Computed values

## cubic InP [F-43m], In monovacancy, charge -1, spin 1, about C2v symmetry, nucleus: P with 4 In at 2.56 to 2.57 Å, 4.08 Å from the atom with the most spin, mean of 2 alike
DD-PBE0 on HSE06 geometries results
remark: a lower, rearranged state exists; the ground state is unsure; the isotropic part lacks core polarization
isotropic ³¹P hyperfine coupling a: 12.8 MHz
axial ³¹P hyperfine coupling b (A∥ = a + 2b): 8.25 MHz

## zinc-blende GaP [F-43m], Ga monovacancy, charge 0, spin 3/2, about Td symmetry, nucleus: P with 3 Ga at 2.36 Å, with the most spin, mean of 4 alike
DD-PBE0 on HSE06 geometries results
remark: the isotropic part lacks core polarization
isotropic ³¹P hyperfine coupling a: 137 MHz
axial ³¹P hyperfine coupling b (A∥ = a + 2b): 53.7 MHz

## alpha-quartz SiO2, pair made of an O monovacancy and P incorporated on the Si sublattice, charge 0, spin 1/2, about C1 symmetry, nucleus: P with 3 O at 1.60 to 1.64 Å, part of the defect, 2.62 Å from the atom with the most spin
HSE results
remark: the isotropic part lacks core polarization
isotropic ³¹P hyperfine coupling a: 1712 MHz
axial ³¹P hyperfine coupling b (A∥ = a + 2b): 85.2 MHz